Computed values

the gas-phase protolysis Ir(Me-amd)(CO)2 + HCl → IrCl(CO)2 + HMe-amd, HMe-amd: N,N'-dimethylacetamidine, Me-amd: N,N'-dimethylacetamidinate | ωB97X-D3(BJ) | Ir-Cl distance (new bond in the first product) 2.23 Å | Ir-Cl Mayer bond order (new bond in the first product) 0.98 | Hirshfeld charge on the Ir in the first product 0.11 e | H-N distance (new bond in the second product) 1.00 Å | H-N Mayer bond order (new bond in the second product) 0.97